{"formula": "isolated neutral Zr–Ag atom pair", "case": "energies in the center-of-mass system, collision at zero impact parameter, lowest state found", "xc": "scalar-relativistic ωB97M-V", "remark": "not checked against measurements", "r_min(E = 1000 eV) [angstrom]": 0.686, "r_min(E = 3000 eV) [angstrom]": 0.4843}
{"formula": "HCl on Si-CH3-terminated α-cristobalite SiO2(101) (4.9 Si-CH3 per nm²)", "case": "non-dissociative adsorption, θ = 0.61 nm⁻²", "xc": "r2SCAN+rVV10", "E_def,surf [eV]": 0.03, "deformation energy of the adsorbate [eV]": 0.01, "interaction energy (E_int) of the distorted fragments, adsorbate and surface [eV]": -0.37, "change in nonlocal dispersion energy on adsorption [eV]": -0.11, "change in zero-point energy upon adsorption [eV]": 0.05, "highest harmonic wavenumber of the adsorbate [cm-1]": 2615}
{"formula": "AlHF2* → AlHF* + F* on Al/Ir-terminated IrAl(110)", "xc": "RPBE//rev-vdW-DF2", "remark": "a bond is so stretched that an adsorbate may be little more than its pieces; the saddle has no imaginary mode on a rigid slab", "activation energy (Ea) relative to the adsorbed reactant state [eV]": 1.20}
{"formula": "polar o-phase (Pca21) Hf0.5Zr0.5O2 (111) film with 5 layers of metal ions and vacuum on both sides", "case": "c is the polar axis, cation planes alternate between Hf and Zr, top and bottom surfaces each carry 4 excess O as peroxide per cell (45 Å²)", "xc": "one-shot HSE06 on r2SCAN+rVV10 orbitals and geometries", "remark": "not checked against measurements; the k-mesh can miss a band edge", "ionization energy at the positive polar face [eV]": 7.47, "ionization energy (IE) at the face with negative polarization charge [eV]": 8.58, "electron affinity of the positive polar surface [eV]": 3.47, "electron affinity χ of the negatively poled surface [eV]": 4.58, "calculated band-gap energy (counting any surface states) [eV]": 4.00}
{"formula": "gaseous Cr(OH)", "case": "name: hydroxochromium", "xc": "ωB97M-V//ωB97X-D3(BJ)", "Cr 4s contribution to the orbital from which the electron is removed in vertical ionisation [%]": 60, "Cr 3d contribution to the orbital from which the electron is removed in vertical ionisation [%]": 30, "fraction of the orbital vacated by vertical ionization not spanned by the occupied free-atom shells [%]": 6, "RMS radius of the vertically ionized orbital [angstrom]": 1.6}
{"formula": "the aqueous cleavage of the Si-C bond of Si(OH)3-CH2SiH3 (a cluster model of SiC or SiCO) by HF", "case": "1 further explicit water, etchant at 1 mol/L, an alternative to the lowest path found, direct path with no adduct", "xc": "ωB97M-V/SMD//B3LYP-D4", "remark": "this method missed its lab check", "Gibbs free energy of activation ΔG‡ at 25 °C for the greatest climb from the reactants or any previously reached minimum [kJ mol⁻¹]": 177.8}
{"formula": "4H-SiC", "sg": "P63mc", "case": "F on C's site next to a vacancy of Si, on the hexagonal site of Si and the quasi-cubic site of C, net spin 1 μB at charge +2 and 2 μB at charge +1", "xc": "HSE06 + one-dimensional multiphonon theory", "remark": "may be a broken-symmetry spin state; such values missed their lab check badly, and real capture can be far faster", "direct non-radiative multiphonon capture cross-section for holes at 300 K, defect initially in charge state +1 [cm²]": 5e-19, "direct non-radiative multiphonon capture cross-section for holes at 150 K, defect initially in charge state +1 [cm²]": 6.6e-20, "direct non-radiative multiphonon capture cross-section for holes at 450 K, defect initially in charge state +1 [cm²]": 1.6e-18, "direct multiphonon hole capture coefficient at 300 K for the defect in charge state +1 [cm³/s]": 4.6e-12, "apparent activation energy Eσ for hole capture at charge +1, from the cross-section near 300 K [eV]": 0.07}
{"formula": "a-InGaZnO4 model prepared by cooling at 3 K/ps", "case": "In atom (bonded to 5 O; to 6 O without the defect; 2.99 Å from the defect) at an O vacancy (charge +2; the missing O was bonded to 1 In, 1 Ga and 2 Zn; nearest metals Zn at 1.8 Å, Zn at 1.8 Å, Ga at 2.7 Å, In at 3.0 Å and Zn at 3.0 Å)", "xc": "DFT-r2SCAN", "remark": "not checked against measurements; a learned potential made the glass; includes a lasting rearrangement of the glass; without the cell's charged background, about 0.2 eV higher per unit of positive charge; with the core hole its sign may differ", "initial-state contribution to the In 1s binding energy shift from the average over In atoms in the defect-free film [eV]": 0.45, "defect-induced initial-state shift in the In 1s binding energy of the same atom [eV]": 0.48}
{"formula": "monoclinic hafnium(IV) oxide", "sg": "P21/c, no. 14", "case": "silver-for-hafnium substitution (Ag_{Hf})", "xc": "DD-RSH-CAM", "highest stable charge state [e]": 1, "lowest stable defect charge state [e]": -3}
{"formula": "H-terminated Si(001)-(2×1) with rebonded SB steps", "case": "reaction SnCl4(g) + H* → SnCl3* + HCl(g) (exchange with a surface group; the two bonds swap partners) at a surface Si atom that is rebonded to a step, 4.73 nm² surface cell", "xc": "ωB97M-V//r2SCAN+rVV10", "remark": "not checked against measurements", "E(separated products) − E(separated reactants) [eV]": -0.43}
{"formula": "bond scission in Ta(NH2)I* to give TaI* and NH2* on the N-terminated ε-TaN(10-11) slab", "xc": "harmonic transition-state theory on rev-vdW-DF2", "remark": "this method missed its lab check on barriers", "log10(kf/s⁻¹) at 200 °C": 5.5, "log10(kf/s⁻¹) at 300 °C": 6.8, "log10(kf/s⁻¹) at 400 °C": 7.8, "log10 of the backward rate constant in site⁻¹ s⁻¹ at 300 °C and unit coverages": 6.5}
{"formula": "CH2CHCHO on Rh(111)", "xc": "detailed balance with unit sticking on optB88-vdW//rev-vdW-DF2", "remark": "the same calculation in rev-vdW-DF2 missed its lab check on binding energies", "log10(kd/s⁻¹) for desorption at 200 °C": -2.6, "log10(kd/s⁻¹) for desorption at 300 °C": 1.1, "log10(kd/s⁻¹) for desorption at 400 °C": 3.7}
{"formula": "regular Si-O bond near the interface of Si4O5N2 on Si(001)", "case": "0.7 Å into the Si from interface 1, total charge 0, reaction: Si-O + H2 → Si-H + H-O", "xc": "DFT-r2SCAN", "remark": "one path at one site in one model; only H's modes are counted; not checked against measurements", "zero-point vibrational energy (ZPVE) correction to the forward barrier height, with H [eV]": -0.012, "ZPE correction to the forward barrier (D) [eV]": -0.008, "zero-point energy correction to the reverse barrier for hydrogen [eV]": -0.121, "ZPVE correction to the reverse reaction barrier with D [eV]": -0.085, "reaction ZPE change, products minus reactants, with ¹H [eV]": 0.109, "ΔE_ZPE (reaction, D) [eV]": 0.077}
{"formula": "gas-phase reaction Si(CH3)2(N(CH3)2)2 + SiH(OSiH3)3 → SiH(CH3)2(N(CH3)2) + Si(OSiH3)3(N(CH3)2)", "case": "second reactant: a molecular model of a hydride; surface modeled: silica", "xc": "ωB97M-V//ωB97X-D3(BJ)", "remark": "not checked against measurements", "ΔH‡(298 K) relative to separated reactants on the singlet surface [kJ mol⁻¹]": 92.8}
{"formula": "wurtzite GaN with La on 8.33% of the cation sites", "case": "(0001) film at +2% biaxial strain, one quasi-random Ga44La4N48 cell", "xc": "DFT-PBEsol", "remark": "not checked against measurements", "piezoelectrically stiffened longitudinal sound velocity along the c axis [km/s]": 7.10}
{"formula": "clean Co(0001)", "case": "C atom (bonded to H and 2 C, and to Co of the surface; C-C 1.43 to 1.44 Å, C-surface Co 2.39 Å) of intact adsorbed aniline, coverage = 1.19/nm2", "xc": "r2SCAN on r2SCAN+rVV10 geometries", "Bader charge on C in the ground state [e]": -0.20, "final-state partial charge on C from Bader analysis, including the charge of the core hole [e]": -1.23, "Bader electron gain ΔN of the adsorbate in response to core ionization (overestimates the transferred charge)": 0.86}
{"formula": "bare Cu(111)", "case": "O atom (bonded to C and Hf; one of 2 alike) of intact adsorbed Hf(OMe)4, coverage 1.14 per nm²", "xc": "RPBE ΔSCF on r2SCAN+rVV10 geometries", "remark": "its lab check passed, but had no case like this; the hole is probably overscreened in this small cell; a charge-transfer final state, so the main line may lie higher", "O 1s XPS peak position on a Fermi-referenced binding-energy scale calibrated with one measured line [eV]": 531.28}
{"formula": "Rh6Ti2B", "sg": "Fm-3m, no. 225", "case": "r²SCAN geometry", "xc": "r2SCAN + spin-orbit coupling + Boltzmann transport with a constant mean free path", "remark": "not checked against measurements", "transverse Lorentz-force magnetoresistance Δρ/ρ (mean over three axes, B × MFP = 100 T nm) [%]": 0.80, "transverse Lorentz-force magnetoresistance Δρ/ρ (mean over three axes, B × MFP = 1000 T nm) [%]": 34, "three-axis-averaged longitudinal orbital magnetoresistance at Bλ = 100 T·nm [%]": 0.21, "three-axis-averaged longitudinal orbital magnetoresistance at Bλ = 1000 T·nm [%]": 5.3}
{"formula": "reaction Hdmpd* → dmpd* + H* on Ru(10-11)", "case": "Hdmpd: 2,4-dimethyl-1,3-pentadiene, dmpd: 2,4-dimethylpentadienyl", "xc": "r2SCAN+rVV10//rev-vdW-DF2", "remark": "not checked against measurements", "ΔrE for separately adsorbed species [eV]": -0.73}
{"formula": "Si3N4", "sg": "P63/m", "case": "β-Si3N4-type structure, in shear on (10-10) along [-12-10], other stresses relaxed", "xc": "DFT-r2SCAN", "Si-N bond length (most elongated bond of this type) under a shear strain of 0% [angstrom]": 1.734, "Si-N bond length (most elongated bond of this type) under a shear strain of 1.4% [angstrom]": 1.734, "Si-N bond length (most elongated bond of this type) under a shear strain of 3.5% [angstrom]": 1.736, "Si-N bond length (most elongated bond of this type) under a shear strain of 7% [angstrom]": 1.740, "Si-N bond length (most elongated bond of this type) under a shear strain of 10.5% [angstrom]": 1.746, "Si-N bond length (most elongated bond of this type) under a shear strain of 14% [angstrom]": 1.757}
{"formula": "isolated neutral K–Ba atom pair", "case": "lowest electronic state found, relative to the separated-atom limit", "xc": "scalar-relativistic Hartree-Fock", "remark": "not checked against measurements", "potential energy of interaction with the atoms 3.25 Å apart [eV]": 0.859, "potential energy of interaction with the atoms 3.5 Å apart [eV]": 0.578, "potential energy of interaction with the atoms 3.75 Å apart [eV]": 0.410}
{"formula": "bare Mo(110)", "case": "(dimethylamino)trimethylsilane adsorbed, 1.12 nm² cell", "xc": "transition-state theory on optB88-vdW//r2SCAN+rVV10", "remark": "not checked against measurements", "kB T² d ln k_des/dT for molecular desorption at 250 °C [eV]": 1.11, "log10 k_des (k_des in s⁻¹) for desorption of the intact molecule at 150 °C": 5.3, "log10 k_des (k_des in s⁻¹) for desorption of the intact molecule at 250 °C": 7.9, "log10 k_des (k_des in s⁻¹) for desorption of the intact molecule at 350 °C": 9.6, "log10 k_des (k_des in s⁻¹) for desorption of the intact molecule at 450 °C": 10.8}
{"formula": "amorphous 2:1:1 indium-gallium-zinc oxide", "case": "O atom (bonded to 1 In, 1 Ga and 1 Zn; 2.80 Å from the defect) at an O vacancy (charge +2; the missing O was bonded to 4 In; nearest metals In at 2.1 Å, In at 2.5 Å, In at 2.6 Å, In at 2.7 Å and Zn at 3.6 Å)", "xc": "DFT-r2SCAN", "remark": "not checked against measurements; a learned potential made the glass; without the cell's charged background, about 0.2 eV higher per unit of positive charge; with the core hole its sign may differ", "initial-state contribution to the O 1s binding energy shift from the average over O atoms in the defect-free film [eV]": -0.23, "defect-induced initial-state shift in the O 1s binding energy of the same atom [eV]": 0.30}
{"formula": "isolated In atom dissolved in low-density a-SiO2", "case": "midgap Fermi level", "xc": "HSE06 on r2SCAN geometries", "remark": "not checked against measurements; the glass is a bond-switching model", "ground-state charge state [e]": 1}
{"formula": "Mg and Zr co-doped wurtzite GaN (16.7% and 16.7% of cation sites, respectively)", "case": "zero stress, one Ga32Mg8Zr8N48 special quasirandom structure (SQS)", "xc": "DFT (LDA)", "remark": "not checked against measurements", "piezoelectrically stiffened longitudinal sound velocity along the c axis [km/s]": 6.99}
{"formula": "amorphous Si44N62H26 (a model of SiN:H at 20 at.% H concentration)", "case": "one triplet O2 molecule, bottleneck site of one supercell, within a ring formed by 9 Si and 9 N atoms, centred 1.79 Å from the closest atom of the undistorted network, shortest contact O···H = 1.99 Å", "xc": "r2SCAN+rVV10", "remark": "the glass is a bond-switching model; the search can miss sites where the gas takes an electron or reacts; for the intact gas, which may also react with the glass", "hop distance over the barrier [angstrom]": 1.9, "max. net displacement of a matrix atom in the diffusion jump [angstrom]": 1.1, "diffusion barrier of that individual hop from its less stable site, with coarser settings [eV]": 0.02, "activation energy for that single hop out of the deeper well (coarser computational settings) [eV]": 0.35}
{"formula": "a free-standing (-111) film of 6 cation layers cut from monoclinic (P21/c) Hf0.5Zr0.5O2", "case": "Hf and Zr in alternate planes, bare, doped with 2 Gd for Hf and 1 O vacancy per 44 Å² cell, dopants in the second cation layer", "xc": "one-shot HSE06 on r2SCAN+rVV10 orbitals and geometries", "remark": "not checked against measurements; includes a move of the O vacancy to the surface", "solution energy relative to bixbyite Gd2O3 and monoclinic HfO2 [eV per Gd]": 0.225}
{"formula": "gallium zinc oxide (amorphous, 5 Ga per 1 Zn)", "case": "H atom (of a hydroxyl; nearest O at 0.983 and 1.78 Å; its O has Ga at 1.86 Å (which has 4 O), Ga at 1.90 Å (5 O)) at interstitial H (charge +1; as a hydroxyl; nearest metals Ga at 2.4 Å, Ga at 2.6 Å, Ga at 2.6 Å, Ga at 2.8 Å and Ga at 3.4 Å)", "xc": "DFT-r2SCAN", "remark": "such values missed their lab check, which had only other elements; a learned potential made the glass; includes a lasting rearrangement of the glass", "²H NMR quadrupolar coupling parameter C_Q [MHz]": 0.238, "electric field gradient asymmetry parameter": 0.11}
{"formula": "gaseous Re2(CO)10 in the saturated vapor over solid Re2(CO)10", "case": "molecular solid, C2/c, 2 f.u. per primitive cell", "xc": "PBE0-D4//rev-vdW-DF2", "remark": "the same calculation in rev-vdW-DF2 missed its lab check on differences between like compounds; melting and decomposition are ignored; this method overstates metal-organics' vapor pressures, on average over tenfold", "gas-phase mole fraction at the 1 Torr saturation temperature": 1}
{"formula": "hydroxylated α-Al2O3(0001), with 15.3 bridging OH per nm²", "case": "etch step *Al + *OH + HBr(g) → *Al-Br + H2O(g) (HBr turning OH into H2O), 1.37 nm² cell", "xc": "ωB97M-V//r2SCAN+rVV10", "remark": "not checked against measurements", "energy of reaction between the separated reactants and the separated products [eV]": 0.31, "lowest reaction energy found among the sites, separated reactants to separated products [eV]": 0.31}
{"formula": "Ti(C2H5)I3* -> Ti(C2H4)I3* + H* on γ-TiAl(110) with Al termination", "xc": "rev-vdW-DF2", "remark": "this method missed its lab check; further bonds break past the saddle", "activation energy (Ea) relative to the adsorbed reactant state [eV]": 0.92}
{"formula": "single O atom inserted into amorphous Ta50C25N25", "case": "one simulation box, in the deepest energy well, surrounded by Ta at 2.11, 2.13, 2.14 and 2.38 Å", "xc": "DFT-r2SCAN", "remark": "a most stable site has a host atom moved to another place, and a lower one may have been missed; a learned potential made the glass", "wavenumber of the lowest of three localised oxygen modes in a rigid host [cm-1]": 372, "O vibrational frequency (host atoms fixed, middle of three modes) [cm-1]": 432, "highest of the three normal-mode frequencies of oxygen in a rigid host [cm-1]": 479}